Compound  System  Functional  Remark  Dissociation energy at 0 K [eV]
the gas-phase dissociation Co(O)H2⁺ (rearranged) → CoH2⁺ (rearranged) + O  -  ωB97M-V//ωB97X-D3(BJ)  not checked against measurements; unsure, as CCSD(T) disagrees; the double hybrid and the other functionals disagree  5.96
gas-phase release of a singly charged fluorine cation from CF3CH2I⁺ to form CH2ICF2  parent molecule: 1,1,1-trifluoro-2-iodoethane  ωB97M-V//ωB97X-D3(BJ)  not checked against measurements  12.90
gas-phase dissociation ZnEt(tBu)⁻ → Zn(tBu)⁻ + C2H5  -  ωB97M-V//ωB97X-D3(BJ)  not checked against measurements; the ion is at best metastable  1.46
gas-phase release of a singly charged fluorine cation from SnF2(OH)⁺ to form SnF(OH)  -  ωB97M-V//ωB97X-D3(BJ)  not checked against measurements  10.72
gas-phase dissociation WOCl4(NCMe)⁻ (in loosely held pieces) → WOCl3(NCMe) + Cl⁻  NCMe: acetonitrile  ωB97M-V//ωB97X-D3(BJ)  not checked against measurements  2.38
gas-phase dissociation P(tBu)Cl2⁺ → P(tBu)Cl + Cl⁺  -  ωB97M-V//ωB97X-D3(BJ)  not checked against measurements  7.85
gas-phase dissociation AlMe2(NHtBu)⁺ → AlMe(NHtBu)⁺ + CH3  -  ωB97M-V//ωB97X-D3(BJ)  not checked against measurements  1.42
gas-phase dissociation IrCp(CO)(py)⁺ → IrCp(CO) + pyridine⁺  py: pyridine  ωB97M-V//ωB97X-D3(BJ)  not checked against measurements; a ground state's spin is unsure  5.09
gas-phase dissociation Mo(EtCp)(CO)(NO)⁺ → Mo(CO)(NO) + EtCp⁺  -  ωB97M-V//ωB97X-D3(BJ)  not checked against measurements; the double hybrid and the other functionals disagree; a ground state's spin is unsure  5.87
the gas-phase dissociation VCl3(NCO)⁻ → VCl2(NCO)⁻ + Cl  -  ωB97M-V//ωB97X-D3(BJ)  not checked against measurements; far from the other functionals  4.09
gas-phase dissociation HfCl2(NMe2)⁻ → HfCl(NMe2) + Cl⁻  -  ωB97M-V//ωB97X-D3(BJ)  not checked against measurements; the spin-orbit correction may lower a closed shell slightly too much  2.42
gas-phase dissociation ZrCl3(OSiMe3)⁻ → ZrCl2(OSiMe3)⁻ + Cl  -  ωB97M-V//ωB97X-D3(BJ)  not checked against measurements  5.08
gas-phase dissociation SnMeBr2⁺ → SnBr2⁺ + CH3  -  ωB97M-V//ωB97X-D3(BJ)  not checked against measurements  2.94
the gas-phase dissociation TeH(OSiMe3)⁻ → Te(OSiMe3) + H⁻  -  ωB97M-V//ωB97X-D3(BJ)  not checked against measurements  2.86
RuI3⁻ formation by gas-phase elimination of atomic I from RuI4⁻  -  ωB97M-V//ωB97X-D3(BJ)  not checked against measurements; unsure, as CCSD(T) disagrees; a ground state's spin is unsure  1.35
the gas-phase dissociation Co(CO)(NO)(SMe2)⁺ → Co(CO)(SMe2) + NO⁺  -  ωB97M-V//ωB97X-D3(BJ)  not checked against measurements; far from the other functionals; spin-contaminated  4.57
gas-phase dissociation Mo(O)MeCl⁺ → MoMeCl + O⁺  -  ωB97M-V//ωB97X-D3(BJ)  not checked against measurements  11.86
the gas-phase dissociation CrF2⁺ → CrF⁺ + F  -  ωB97M-V//ωB97X-D3(BJ)  not checked against measurements  3.37
the gas-phase dissociation SO2Br⁻ → SOBr + O⁻  -  ωB97M-V//ωB97X-D3(BJ)  not checked against measurements  6.40
the gas-phase dissociation CoHF2⁺ (rearranged) → CoHF + F⁺  -  ωB97M-V//ωB97X-D3(BJ)  not checked against measurements  13.06
the gas-phase dissociation GaHI⁻ → GaI + H⁻  -  ωB97M-V//ωB97X-D3(BJ)  not checked against measurements  2.49
gas-phase dissociation SiH2(SiMe3)⁻ → SiH(SiMe3)⁻ + H  -  ωB97M-V//ωB97X-D3(BJ)  not checked against measurements  3.28
gas-phase dissociation SnF4(SMe2)⁻ → SnF3(SMe2) + F⁻  -  ωB97M-V//ωB97X-D3(BJ)  not checked against measurements  3.15
gas-phase dissociation Rh(allyl)(CO)2⁺ → Rh(CO)2 + allyl⁺  -  ωB97M-V//ωB97X-D3(BJ)  not checked against measurements  3.57